1. HfPt₂S₆ in P3̄1m, sheet, 1L nanosheet: GGA-PBEsol harmonic average of the effective mass of holes over crystal directions 2.234 m₀
2. In₄Al₂PAs₅ in Cm: GGA-PBEsol harmonic average of the effective mass of holes over crystal directions 0.078 m₀
3. Hf2SnS6 in C2/m, sheet, 2 layers: rev-vdW-DF2 harmonic average of the effective mass of holes over crystal directions 0.408 m₀
4. Tl₂Ga₂Te₃Se in Fmm2: PW91 (remark: doubtful: the gap is so narrow that the bands may be inverted) harmonic average of the effective mass of holes over crystal directions 0.362 m₀
5. Bi₂Sb₄Se₃Te₆ in C2/m, sheet, N = 2 layers: PBEsol+D3(BJ) harmonic average of the effective mass of holes over crystal directions 0.246 m₀
6. In₃AlO₆ in R3: GGA-PBEsol (remark: doubtful) harmonic average of the effective mass of holes over crystal directions 2.471 m₀
7. SnPtS₄ in P2/m: vdW-DF-cx harmonic average of the effective mass of holes over crystal directions 0.438 m₀
8. BiSbSe2Te in R-3m, sheet, 1 layer: PBE+D3(BJ) harmonic average of the effective mass of holes over crystal directions 0.521 m₀
9. Sn₂SiGeO₈ in P1: PBE+D3 harmonic average of the effective mass of holes over crystal directions 4.172 m₀, energy of mixing ΔE_mix (reference states: SnSiO₄ and SnGeO₄, both in space group C2) 5.009 meV per atom
10. BiSbSeTe₂ in P2/m, sheet, N = 2 layers: r²SCAN harmonic average of the effective mass of holes over crystal directions 0.566 m₀
11. InAlS₃ in R3c: SCAN harmonic average of the effective mass of holes over crystal directions 0.694 m₀
12. TiSnGe4O12 in C2: GGA-PBEsol harmonic average of the effective mass of holes over crystal directions 2.456 m₀, highest Γ-point phonon frequency of the simulation cell 936.8 1/cm, energy of mixing ΔE_mix (reference states: TiGe₂O₆ and SnGe₂O₆, both in space group C2/c) -1.737 meV per atom
13. MoSTe in R3m: r2SCAN+D3(BJ) harmonic average of the effective mass of holes over crystal directions 0.895 m₀
14. As2Se3 in C2/m: LDA harmonic average of the effective mass of holes over crystal directions 0.220 m₀
15. LiCuHf₂Se₅ in Cmcm: revPBE (remark: doubtful) harmonic average of the effective mass of holes over crystal directions 0.417 m₀
16. ScGa₂AlO₆ in R3: WC (remark: doubtful) harmonic average of the effective mass of holes over crystal directions 2.385 m₀
17. NaLaHf₂O₆ in I4̄2m: r²SCAN harmonic average of the effective mass of holes over crystal directions 1.197 m₀
18. LiCuCl₂ in P3m1: PBEsol+D3(BJ) (remark: doubtful) harmonic average of the effective mass of holes over crystal directions 1.554 m₀
19. InGa4As5 in R3m: r²SCAN harmonic average of the effective mass of holes over crystal directions 0.118 m₀
20. WSSe in P3̄m1, sheet, 1L nanosheet: GLLB-SC harmonic average of the effective mass of holes over crystal directions 0.462 m₀
21. tetradymite-type Bi₂Te₂Se in R3̄m, sheet, N = 3 layers: r²SCAN harmonic average of the effective mass of holes over crystal directions 1.158 m₀
22. ScIn₃O₆ in R3: WC (remark: doubtful) harmonic average of the effective mass of holes over crystal directions 2.034 m₀
23. orthorhombic GeS in Pnma, sheet, 2 layers: LDA harmonic average of the effective mass of holes over crystal directions 1.390 m₀
24. 2H-PbI₂ in P3̄m1, sheet, N = 2 layers: LDA harmonic average of the effective mass of holes over crystal directions 1.602 m₀
25. Al₃GaSb₃As in R3m: GGA-PBEsol (remark: doubtful: the gap is so narrow that the bands may be inverted) harmonic average of the effective mass of holes over crystal directions 0.134 m₀
26. Al5InGa2Te3Se5 in Pm: PBE+D3(BJ) harmonic average of the effective mass of holes over crystal directions 0.288 m₀, energy of mixing ΔE_mix (reference states: In₆Ga₂Te₃Se₅ and Al₆Ga₂Te₃Se₅, both in space group Pm) -3.825 meV per atom
27. SiGeCOS in Cc: LAK (remark: doubtful) harmonic average of the effective mass of holes over crystal directions 2.540 m₀
28. CsKTe3 in Cmc21: PBE+D3 harmonic average of the effective mass of holes over crystal directions 0.973 m₀
29. Cs₂SnBrCl₂I₃ in Cm: LDA harmonic average of the effective mass of holes over crystal directions 0.780 m₀
30. Al₂InB₃N₆ in Cm: GGA-PBEsol (remark: doubtful) harmonic average of the effective mass of holes over crystal directions 0.810 m₀
31. In₂TeSe in R3m, sheet, N = 3 layers: r2SCAN+D3(BJ) harmonic average of the effective mass of holes over crystal directions 1.134 m₀
32. ZrSSe in P3m1, sheet, N = 2 layers: r2SCAN+D3(BJ) harmonic average of the effective mass of holes over crystal directions 0.239 m₀